When S in place of one Mo atom 3.0 Å below the Mo(100) surface is calculated with rev-vdW-DF2, the height of the sulfur atom over the uppermost atoms of the pristine surface is -3.47 Å, the S displacement from the ideal lattice site is 0.44 Å, the distance from the sulfur atom to its nearest molybdenum neighbor is 2.48 Å, the atoms-in-molecules (AIM) charge of sulfur is -0.92 e and the maximum relaxation distance of any host atom is 0.35 Å.
When magnesium on the cobalt site (Mg(Co)) in cubic CoSi2 (Fm-3m, no. 225) is calculated with r2SCAN (remark: not checked against measurements), the E_f − E_f,min for Mg sites, Co-rich limit bounded by zero native defect formation energy is 1.69 eV, the E_f − E_f,min for Mg sites, Si-rich limit bounded by zero native defect formation energy is 0.63 eV and the relative formation energy of Mg (most stable site = 0) at chemical potentials midway between the two limits is 1.10 eV.
We ran r2SCAN on tetragonal (P42/nmc) ZrO2 with Mg on 3.12% of the cation sites and compensating vacancies on 1.56% of the O sites (clamped to the polar phase's (001) plane at -1% biaxial strain, in its own lowest orientation, one quasi-random Zr31MgO63 cell) (remark: not checked against measurements) and found that its shortest lattice parameter of the pseudocubic cell is 5.019 Å, its median of the three pseudocubic lattice parameters is 5.109 Å and its largest of the three pseudocubic cell lengths is 5.224 Å.
When thermal atomic layer deposition of NbSi2 on the silicon-terminated (10-12) surface of NbSi2 from Nb(N(CH3)2)5, SiH4 and H2 pulsed in that order (doses: 10 Pa for 2 s then 100 Pa for 10 s then 100 Pa for 10 s, with 5 s purges) is calculated with a mean-field microkinetic model on optB88-vdW//rev-vdW-DF2 (worse than guessing on published processes) (remark: this model missed its lab check; growth from the precursor alone may be false; the model has no sink for the precursor's carbon, so any that stays limits growth; saturation is unsure, as dense layers rebuild the surface; no growth of NbSi2, with solid Si3N4 favoured; that may be false, as this functional puts deposition too far uphill; not yet steady), the net Nb growth per cycle at 100 °C is 0.00 atoms/nm² and the net Si growth per cycle at 100 °C is 0.00 atoms/nm².
We ran PBE0-D3(BJ)//ωB97X-D3(BJ) on the gas-phase dissociative electron attachment e⁻ + SiCl3(NMe2) → SiCl2(NMe2) + Cl⁻ (remark: not checked against measurements) and found that its thermochemical onset at 0 K is 1.09 eV.
When a lithium interstitial (Li(i)) in rhombohedral GaInZnO4 (R3m, no. 160) (ordered model, charge +1) is calculated with PBEsol, the Li self-force constant along the softest principal axis is 3.8 eV/Å², the on-site force constant of Li along the intermediate principal axis is 4.6 eV/Å² and the on-site spring constant k_max of lithium in the direction of greatest stiffness is 5.0 eV/Å².
When the reaction [C4H10N]* + Ru(tmm)(CO)3 → [C4H10N]Ru(tmm)(CO)2* + CO (Ru(tmm)(CO)3 = tricarbonyl(trimethylenemethane)ruthenium) at a full inhibitor layer of butylamine (bound by BuNH2 → C4H10N* + ½ H2; 5.6 per nm²) on clean (100) surface of TiN (1.78 nm² cell) is calculated with r²SCAN+rVV10 (remark: not checked against measurements; from a constrained structure, not a true saddle; its electronic state is in doubt), the activation barrier from the adsorbed state is 3.66 eV.
When OCH3 adsorbed on bare Cu(111) (coverage 1.14 per nm², intact) is calculated with r²SCAN+rVV10, the surface deformation energy is 0.12 eV, the adsorbate preparation energy is 0.10 eV, the interaction energy between the distorted adsorbate and distorted surface is -2.93 eV, the non-local van der Waals contribution to the adsorption energy is -0.21 eV, the ΔZPE_ads is 0.14 eV and the ω_max of the adsorbate (harmonic) is 3075 1/cm.
When the reaction [C4H7O2]* + Ru(tmm)(CO)3 → [C4H7O2]Ru(tmm)(CO)2* + CO (Ru(tmm)(CO)3 = tricarbonyl(trimethylenemethane)ruthenium) at a full inhibitor layer of butanoic acid (bound by nPrCOOH + NH2* → C4H7O2* + NH3; 4.3 per nm²), less one molecule per cell, on amorphous Si3N4 film surface with NH2 and NH site densities of 4.3 and 4.3 nm⁻², respectively (1.16 nm² cell, gas at 10 Pa) is calculated with transition-state theory on rev-vdW-DF2//r²SCAN+rVV10 (remark: not checked against measurements; an unconfirmed saddle; its edge-sharing tetrahedra may be unusually reactive; one patch of a glass that a learned potential made; the slab has a lower form; with estimated vibrations), the log10 of the net rate per site in s⁻¹ at 150 °C, for this reaction in the absence of competing ones is -20.8, the log10 of the net rate per site in s⁻¹ at 250 °C, for this reaction in the absence of competing ones is -16.8 and the log10 of the net rate per site in s⁻¹ at 350 °C, for this reaction in the absence of competing ones is -14.2.
We ran ωB97M-V//ωB97X-D3(BJ) on the gas-phase dissociation TaMeCl2 → TaCl2 + CH3 (remark: not checked against measurements; a ground state's spin is unsure) and found that its bond dissociation energy at 0 K is 3.11 eV.
We ran transition-state theory on optB88-vdW//r²SCAN+rVV10 on the reaction [C4H10O3P]H* + HfCl4 → [C4H10O3P]HfCl3* + HCl at a full inhibitor layer of butylphosphonic acid (bound by BuPO3H2 + OH* → PC4H10O3* + H2O; 4.5 per nm²) on hydroxylated monoclinic ZrO2(-111) with 4.5 bridging OH nm⁻² (1.33 nm² cell, gas at 10 Pa) (remark: not checked against measurements; an unconfirmed saddle; the reference layer relaxed to a lower form; with estimated vibrations) and found that its Arrhenius activation energy of the reaction from the adsorbed state at 250 °C is 1.36 eV, its decadic logarithm of the rate coefficient in s⁻¹ for reaction out of the adsorbed state at 250 °C is 0.0 and its log10 of the reaction probability at 250 °C is -5.2.
When IrH(CO)(g) dissociating to IrH(g) and CO(g) is calculated with PBE0-D3(BJ)//ωB97X-D3(BJ) (remark: not checked against measurements; includes a large, rough spin-orbit shift), the bond dissociation energy at 0 K is 2.55 eV.
We ran PBE0-D3(BJ)//ωB97X-D3(BJ) on the gas-phase reaction MoF6 + Si(CH3)(OSiH3)3 → Mo(CH3)F5 + SiF(OSiH3)3 (second reactant: a molecular model of a methyl; surface modeled: a low-k organosilicate) (remark: not checked against measurements) and found that its enthalpy change from reactants to products at 298 K is -17.8 kJ mol⁻¹.
When adsorbed HF on Ni–Si-terminated NiSi(010) (lattice constants ordered b < a < c) is calculated with r²SCAN+rVV10//rev-vdW-DF2 (remark: the same calculation in rev-vdW-DF2 missed its lab check on binding energies), the adsorption free energy in the harmonic approximation at 200 °C and 10 Pa is 0.64 eV, the adsorption free energy in the harmonic approximation at 300 °C and 10 Pa is 0.83 eV and the adsorption free energy in the harmonic approximation at 400 °C and 10 Pa is 1.01 eV.
When an isolated ZnO(11-20) slab of 10 cation planes built from the P6_3mc wurtzite phase (with 1 NH3 taken up on each face per 29 Å² cell) is calculated with LDA on r²SCAN+rVV10 geometries (remark: not checked against measurements), the surface formation energy (mean of both faces, relative to the crystal and free NH3 at 0 K) is 0.24 J/m², the 0 K formation energy E_form relative to wurtzite bulk (P63mc) and NH3(g) is 43.0 meV per cation and the integral adsorption energy per NH3, starting from the uncovered film (negative for exothermic uptake) is -1.784 eV.
We ran PBEsol on HSE06 geometries on the model's 20 Al atoms bonded to four N in the Al0.25Ga0.75N in a stack of fully strained Al0.25Ga0.75N epilayer on GaN(0001) (remark: atoms' shifts narrowly missed their lab check; one small model of the interface; the alloy is an ordered stand-in; the frozen core made Al's shifts 12% off in test molecules) and found that its average initial-state aluminum 2p core-level binding energy shift with respect to the mean line position within the Al0.25Ga0.75N is 0.01 eV, its lower end of the range of initial-state Al 2p binding energy shifts from the average line inside the Al0.25Ga0.75N is -0.02 eV and its maximum initial-state chemical shift of the Al 2p binding energy from its average inside the Al0.25Ga0.75N is 0.06 eV.
We ran RPBE on a 5-atom Co cluster on bare cubic TaN(100), distorted (unreacted with the surface) (remark: the same calculation in r2SCAN+rVV10 missed its lab check; a soft, vacancy-free slab, unlike the real crystal; the flat form isn't level) and found that its energy of the heaped or upright form less the flat-lying form is -0.23 eV.
When an isolated AlN(0001) slab of 3 cation planes built from the P6_3mc wurtzite phase (2×2 cell, with 3 × (OH⁻ added on the positive face and H⁺ added on the negative face) per 33 Å² cell) is calculated with r²SCAN on r²SCAN+rVV10 geometries (remark: not checked against measurements; rough, as the bare film leaves this phase), the H2O uptake energy of the bare film, normalised to the number of charge pairs placed on its faces (negative if favourable) is -2.845 eV.
When gaseous C5F10O (name: perfluoro(3-methyl-2-butanone)) is calculated with PBE0-D3(BJ)//ωB97X-D3(BJ), the first vertical ionization energy is 11.50 eV and the adiabatic IP is 10.95 eV.
When a Zn atom (neighbours O at 1.93, 1.95 and 2.00 Å; H at 1.69 Å; nearest metal Zn at 3.02 Å; 1.69 Å from the defect) at interstitial H (charge 0; as H on metal; nearest metals Zn at 1.6 Å, Zn at 1.7 Å, Ga at 2.6 Å, Zn at 2.7 Å and Zn at 2.9 Å) in amorphous oxide of Ga and Zn in the atomic ratio 1:2 is calculated with HSE06 on r²SCAN geometries (remark: a learned potential made the glass; the structure isn't a minimum in HSE06; this form is never the stable one in HSE06), the site-projected s spin magnetisation (PAW sphere) is -0.005 electrons, the α minus β p-electron population in the atom's PAW sphere is 0.003 electrons and the n_d↑ − n_d↓ in the atom's PAW sphere is 0.041 electrons.
We ran r²SCAN+rVV10 on r²SCAN geometries on an interstitial Ga atom in OSG (SiCOH) with two methyl groups per three Si atoms (Fermi level at mid-gap) (remark: not checked against measurements; the glass is a bond-switching model) and found that its energetically favored charge state is 1 e.
When gaseous TaF5(PMe3)⁻ (doublet, anion of: pentafluoro(trimethylphosphine)tantalum) is calculated with ωB97X-D3(BJ), the largest angle subtended at Ta by F and P is 176 degrees.
When one He atom in amorphous Nb2O5 (at one cell's bottleneck, in a ring of 6 Nb and 6 O atoms, centred 1.95 Å from the nearest atom of the undisturbed glass, closest contact He to O 2.25 Å) is calculated with transition-state theory on r²SCAN+rVV10 (remark: not checked against measurements; a learned potential made the glass; uncertain by an order of magnitude or more; a real film may be far more permeable), the log₁₀[P/(mol m⁻¹ s⁻¹ Pa⁻¹)] (that cell, dilute gas, 25 °C) is -22.6, the log₁₀[P/(mol m⁻¹ s⁻¹ Pa⁻¹)] (that cell, dilute gas, 200 °C) is -19.0 and the log₁₀[P/(mol m⁻¹ s⁻¹ Pa⁻¹)] (that cell, dilute gas, 400 °C) is -17.3.
We ran RPBE//rev-vdW-DF2 on Al(N(CH3)2)2Cl adsorbed on Al-terminated RuAl(100) (remark: the same calculation in rev-vdW-DF2 missed its lab check) and found that its adsorption energy, with more negative values meaning stronger binding is -1.59 eV and its ΔE_f (vs. Al(s), CH4(g), NH3(g), HCl(g), H2(g)) is 1.60 eV.